1. NdSBr [No. 129]: SevenNet-0 (machine-learned potential) lowest optical phonon at the zone centre (negative if imaginary) 28.32 cm⁻¹
2. Pt4SiGe3 [No. 6], (100) biaxial strain, ε = +2%: r2SCAN density of states within about 0.2 eV of the Fermi level 0.271 states/eV per atom, energy relative to the unstrained cell 8.463 meV/atom, mean in-plane stress, positive in tension 4.038 GPa
3. VNbRb2S4 [No. 187]: SevenNet-0 (machine-learned potential) lowest optical phonon at the zone centre (negative if imaginary) 47.83 cm⁻¹
4. Na2ZnSnSe4 [I-42m]: DD-RSH-CAM calculated band gap 2.65 eV
5. Mn5B2 [No. 15], uniaxially strained by +3% along [010]: r2SCAN net moment 2.22 μB per atom
6. Al4NiRh2 [No. 166]: r2SCAN density of states within about 0.2 eV of the Fermi level 0.278 states/eV per atom, shear modulus (Hill average) 81.92 GPa, Young's modulus (Hill average) 211.1 GPa, elastic constant C11 288.9 GPa, elastic constant C12 115.0 GPa, elastic constant C13 107.4 GPa
7. CuY2Ge6 [No. 38]: PBEsol density of states within about 0.2 eV of the Fermi level 0.223 states/eV per atom
8. AuCaAs [No. 187], uniaxially strained by +1.2% along [1-100]: PBEsol+D3(BJ) calculated band gap 0.00 eV
9. cubic NbKO3, at a pressure of 8 GPa: r2SCAN (remark: doubtful) hole mass (harmonic mean over directions) 1.426 m_e
10. BaScCuSe3 [Cmcm], -3% uniaxial strain along [100]: r2SCAN lattice constant a 3.943 Å, lattice constant b 14.10 Å, lattice constant c 10.28 Å, density 5.609 g/cm³, mean distance to the nearest neighbour 2.609 Å, shortest distance from Sc to its first shell of neighbours 2.730 Å
11. rock-salt BeO: PBEsol mean electronic relative permittivity 3.695, long-wavelength refractive index (mean over directions) 1.922, birefringence (extraordinary less ordinary index) 0.000 [measured: BeO (P63mc): electronic permittivity = 2.95 (square of refractive index), refractive index = 1.718 (powder, fired at 1700 C), size of the birefringence = 0.014 (single crystal)]
12. GeSi7 [P-4m2]: GFN1-xTB (tight binding) calculated band gap 0.35 eV
13. C4H21NO6 [P21/m], at 0.5 GPa: HSE06+D3(BJ) mean electron mass 0.87 electron masses
14. scheelite GdAsO4: PBEsol hole mass (harmonic mean over directions) 1.892 m_e, largest spin moment on one atom 6.888 μB
15. Al3Se2S [No. 15]: r2SCAN density of states within about 0.4 eV of the Fermi level 0.370 states/eV per atom, energy relative to the Immm order 0.594 meV/atom
16. TlInF6 [No. 148], lattice fixed to that of InRhF6: PBEsol calculated band gap 2.85 eV
17. Ru3MnW2 [No. 123]: r2SCAN (remark: not the ground state) density of states within about 0.2 eV of the Fermi level 0.840 states/eV per atom, spin polarisation near the Fermi level 24.99 %
18. GaInCu2O4 [No. 187]: MACE-MPA-0 (machine-learned potential) (remark: without LO-TO splitting) top optical phonon 656 cm⁻¹
19. Ti2Nb3CrN6 [P3m1]: MACE-MPA-0 (machine-learned potential) elastic constant C44 166.9 GPa, Poisson's ratio (Hill average) 0.325, longitudinal speed of sound in a polycrystal 7.812 km/s, transverse speed of sound in a polycrystal 3.979 km/s, elastic Debye temperature 615.3 K
20. Pd2Rb3CsH8 [No. 81]: PBEsol calculated smallest direct gap 3.038 eV
21. C4H6N2Se4 [No. 2], at a pressure of 1 GPa: r²SCAN+D3(BJ)-ATM volume 12.7 Å³ per atom
22. Ir6GaAl5 [Cmmm], on the lattice of Co6GaAl5: PBEsol density of states within about 0.4 eV of the Fermi level 0.236 states/eV per atom
23. HgAg2SiS4 [No. 31], (001) biaxial strain, ε = -4.5%: evGW0@r²SCAN onset of strong absorption (10 per μm) 2.939 eV, reflectance at 589 nm 22.33 %, refractive index at 589 nm 2.791, extinction coefficient at 589 nm 0.044, refractive index at 193 nm 2.502, extinction coefficient at 193 nm 1.485
24. AlNi6 [No. 148]: r2SCAN density of states within about 0.2 eV of the Fermi level 1.051 states/eV per atom, spin polarisation near the Fermi level -55.20 %, largest spin moment on one atom 0.406 μB